First-principles data

According to WC, VCoSi (space group F-43m) has an electron effective mass m* of 0.34 m0.
At the r2SCAN meta-GGA level, PbCd2SSe2 (space group Imm2) shows an electron effective mass m* of 0.30 m0.
According to r²SCAN+D3(BJ), C17H15NO4 (space group P1) (+2% biaxial strain in the (001) plane) has an electron effective mass m* of 4.12 m0.
According to AK13, C2H10BN (space group P21/c) (at 1.5 GPa) (remark: doubtful) has an electron effective mass m* of 2.70 m0.
At the BEEF-vdW level, Mg2Al2S3Te2 (space group P-3m1) shows an electron effective mass m* of 0.37 m0.
At the GGA-PBEsol level, BiSbO4 (bismuth antimonate) (space group Cmmm) (remark: doubtful: two programs disagree under PBEsol) shows an electron effective mass m* of 0.37 m0.
At the GGA-PBEsol level, Cs2KRbS6 (space group Cm) shows an electron effective mass m* of 0.68 m0.
According to TASK, AsOF (space group Cc) has an electron effective mass m* of 1.02 m0.
According to OFR2, MgGeO3 (magnesium metagermanate) (space group P2_1/m) (at 3 GPa) has an electron effective mass m* of 0.37 m0.
At the LAK level, Ti2PtNiSi2 (space group R3m) shows an electron effective mass m* of 3.56 m0.
According to r2SCAN meta-GGA, Bi2WO6 (bismuth tungstate) (space group Aea2) (remark: doubtful) has an electron effective mass m* of 2.21 m0.
According to DFT-LDA, Na2FeC5N6H4O3 (space group Pnnm) (-2% biaxial strain in the (001) plane) has an electron effective mass m* of 8.80 m0.